First-principles data

Task: estimate the HSE06 ΔSCF on r2SCAN+rVV10 geometries result for an N atom (in a molecule with no bond to the surface; bonded to 2 C and Si; accepting an H bond from O; one of 2 alike) of intact adsorbed SiH2(NEt2)2 on (101) surface of α-cristobalite SiO2 with a single-silanol density of 4.9 nm⁻² (surface coverage 0.61 nm⁻²) (remark: its lab check passed, but had no case like this).
Answer: binding energy Eb of the nitrogen 1s level with respect to the vacuum level of the surface without adsorbates (calibrated to one measured line) 404.25 eV

Task: estimate the PBEsol ΔSCF on r2SCAN+rVV10 geometries result for an N atom (in C8H27MoN4; bonded to 2 C and Mo) of reacted Mo(NMe2)4 (turned into C8H27MoN4 (with H3 from the slab, on O)) on TiN(111) with a complete O monolayer at the would-be N positions and 1/3 ML of H bound to O (surface coverage 1.08 nm⁻²) (remark: its lab check passed, but had no case like this; an idealized termination; other products may be lower; the hole is probably overscreened in this small cell; a charge-transfer final state, so the main line may lie higher).
Answer: N 1s binding energy (referenced to the Fermi level, calibrated to one measured line) 398.99 eV and EB(N 1s) − EB(substrate N 1s) 1.55 eV

Task: estimate the r2SCAN ΔSCF on r2SCAN+rVV10 geometries result for a surface N atom (bonded to 2 H and Si, and to Mg of the adsorbate; level with the adsorbate-free surface's top heavy atom; one of 2 alike) beside the adsorbed product of the step N-H* + MgCp2 → N-Mg(C5H5)* + CpH on β-Si3N4 (0001) facet functionalized with NH2 at 6.0/nm² and NH at 6.0/nm² (surface coverage 0.67 nm⁻²) (remark: its lab check passed, but had no case like this; the product may have lower forms).
Answer: binding energy Eb of the nitrogen 1s level with respect to the vacuum level of the surface without adsorbates (calibrated to one measured line) 402.45 eV, EB(N 1s) − EB(substrate N 1s) 2.03 eV, N 1s CLS in the initial-state approximation, relative to the substrate peak 1.24 eV and relaxation contribution to the N 1s chemical shift with respect to the substrate peak 0.79 eV

Q: What does RPBE ΔSCF on r2SCAN+rVV10 geometries give for an N atom (bonded to 2 C and Zr; one of 2 alike) of intact adsorbed Zr(NMe2)4 on (2×2)-O/Ru(0001) (0.25 ML, hcp hollow) (surface coverage 0.99 nm⁻²) (remark: its lab check passed, but had no case like this; the hole is probably overscreened in this small cell)?
A: The N 1s binding energy (referenced to the Fermi level, calibrated to one measured line) is 397.71 eV.

Task: estimate the r2SCAN ΔSCF on r2SCAN+rVV10 geometries result for an N atom (bonded to 3 F, and to Hf of the surface) of intact adsorbed NF3 on hydroxylated monoclinic HfO2 (-111) facet with 2.3 terminal OH and 2.3 μ-OH groups per nm² (surface coverage 0.76 nm⁻²) (remark: its lab check passed, but had no case like this; at best metastable, as a reacted form is lower; less sure, as electrons probably drifted into a level that the hole pulls down).
Answer: binding energy Eb of the nitrogen 1s level with respect to the vacuum level of the surface without adsorbates (calibrated to one measured line) 412.49 eV

Task: estimate the r2SCAN ΔSCF on r2SCAN+rVV10 geometries result for an N atom (bonded to 2 C, and to Cu of the surface) of intact adsorbed pyridine on uncovered (111) face of copper (surface coverage 1.14 nm⁻²) (remark: its lab check passed, but had no case like this).
Answer: N 1s binding energy (referenced to the Fermi level, calibrated to one measured line) 399.21 eV

Q: What does HSE06 ΔSCF on r2SCAN+rVV10 geometries give for a surface N atom (bonded to 3 Ga, and to C of the adsorbate; 0.1 Å above the adsorbate-free surface's top heavy atom) beside reacted InMe3 (split into CH3In (on Ga and N), CH3 (on N) and CH3 (on Ga)) on GaN(10-10) (clean surface) (surface coverage 1.01 nm⁻²) (remark: its lab check passed, but had no case like this; other products may be lower)?
A: The binding energy Eb of the nitrogen 1s level with respect to the vacuum level of the surface without adsorbates (calibrated to one measured line) is 402.79 eV and the EB(N 1s) − EB(substrate N 1s) is 1.00 eV.

Task: estimate the PBEsol ΔSCF on r2SCAN+rVV10 geometries result for an N atom (bonded to 2 C and Si) of intact adsorbed SiH(NMe2)3 on bare RuAl(110) (coverage 1.00 per nm²) (remark: its lab check passed, but had no case like this; at best metastable, as a reacted form is lower; the hole is probably overscreened in this small cell; a charge-transfer final state, so the main line may lie higher).
Answer: N 1s binding energy (referenced to the Fermi level, calibrated to one measured line) 399.74 eV

Q: What does HSE06 ΔSCF on r2SCAN+rVV10 geometries give for an N atom (bonded to 2 C and Zr, and to Al of the surface; one of 2 alike) of intact adsorbed ZrCp(NMe2)3 on bare alpha-Al2O3 (0001) (surface coverage 0.73 nm⁻²) (remark: its lab check passed, but had no case like this; partly dissociated, with a bond stretched by over 18%; at best metastable, as a reacted form is lower)?
A: The binding energy Eb of the nitrogen 1s level with respect to the vacuum level of the surface without adsorbates (calibrated to one measured line) is 403.35 eV.

Task: estimate the RPBE ΔSCF on r2SCAN+rVV10 geometries result for an N atom (bonded to 2 C, and to Ta of the surface) of intact adsorbed pyridine on distorted cubic TaN(100) without adsorbates (surface coverage 0.65 nm⁻²) (remark: its lab check passed, but had no case like this; the thin slab distorts; the surface is metastable, as it has a lower form; the slab is probably too thin, so it may be 0.4 eV off).
Answer: N 1s binding energy (referenced to the Fermi level, calibrated to one measured line) 398.30 eV and EB(N 1s) − EB(substrate N 1s) -0.15 eV

Q: What does PBEsol ΔSCF on r2SCAN+rVV10 geometries give for a surface N atom (bonded to 3 H and Si; donating an H bond to Cl, donating an H bond to N; 0.1 Å below the adsorbate-free surface's top heavy atom) beside reacted Cl2 (split into Cl (on Si) and Cl (with no bond to the surface)) on Si(100)-(2×1), with one NH2 and one H on each dimer, and every NH2 on the same side of the row (coverage 0.85 per nm²) (remark: other products may be lower)?
A: The binding energy Eb of the nitrogen 1s level with respect to the vacuum level of the surface without adsorbates (calibrated to one measured line) is 404.42 eV.

Task: estimate the RPBE ΔSCF on r2SCAN+rVV10 geometries result for an N atom (bonded to 2 C and Si, and to Mo of the surface) of intact adsorbed SiMe3(NEt2) on uncovered (110) face of molybdenum (surface coverage 0.89 nm⁻²) (remark: its lab check passed, but had no case like this).
Answer: N 1s binding energy (referenced to the Fermi level, calibrated to one measured line) 399.32 eV

Task: estimate the PBEsol ΔSCF on r2SCAN+rVV10 geometries result for an N atom (bonded to N and C) of gaseous 1,3-diisopropyltriazene (Htriaz) (free molecule).
Answer: EB(N 1s) (E_vac = 0, calibrated to one experimental line) 404.48 eV and shift in N 1s core ionisation energy relative to nitrogen attached to 3 H in NH3 gas -1.04 eV

Q: What does HSE06 ΔSCF on r2SCAN+rVV10 geometries give for an N atom (bonded to 2 C and Zr; one of 4 alike) of gaseous tetrakis(diethylamido)zirconium (Zr(NEt2)4) (free molecule) (remark: its lab check passed, but lacked some of these elements)?
A: The EB(N 1s) (E_vac = 0, calibrated to one experimental line) is 402.56 eV and the shift in N 1s core ionisation energy relative to nitrogen attached to 3 H in NH3 gas is -2.96 eV.

Task: estimate the HSE06 ΔSCF on r2SCAN+rVV10 geometries result for an N atom (in C10H31N5Ta; bonded to H, 2 C and Ta; donating an H bond to O) of reacted Ta(NMe2)5 (turned into C10H31N5Ta (with H from the slab, on Ga and O)) on amorphous InGaZnO4 with 6.9 OH groups/nm² (surface coverage 0.86 nm⁻²) (remark: its lab check passed, but had no case like this; one small patch, and a learned potential made the glass; the surface is metastable, as it has a lower form; other products may be lower).
Answer: binding energy Eb of the nitrogen 1s level with respect to the vacuum level of the surface without adsorbates (calibrated to one measured line) 403.97 eV

Task: estimate the PBEsol ΔSCF on r2SCAN+rVV10 geometries result for an N atom (bonded to 2 C and Ti, and to Si of the surface; one of 3 alike) of intact adsorbed Ti(NMe2)4 on (111)-oriented CoSi2 with a bare surface ending in the atomic planes Si, Co, Si (surface coverage 0.91 nm⁻²) (remark: its lab check passed, but had no case like this).
Answer: N 1s binding energy (referenced to the Fermi level, calibrated to one measured line) 399.07 eV